According to r2SCAN, AlSb:Mg (F-43m, N_Mg = 2.7×10²⁰ cm⁻³, 1.56% of Al sites) (ordered neutral dopants, r2SCAN+rVV10 lattice parameters of the pristine host, spin-orbit coupling neglected) (remark: the same calculation in HSE06 missed its lab check) has an optical effective mass of the holes of 0.422 m_e and a unscreened plasma energy of 0.935 eV.

At the TASK on r2SCAN+rVV10 geometries level, 2H-phase MoSe₂ (P63/mmc) with 2.08% Sb-for-Se substitution (dopant concentration 6.7×10²⁰ cm⁻³) (layered bulk, periodic dopants (q = 0), undoped r2SCAN+rVV10 cell, w/o SOC) (remark: the same calculation in HSE06 missed its lab check; the sampled k-points may miss some valleys) shows an optical effective mass of the holes of 1.07 m_e and a unscreened plasma energy of 0.931 eV.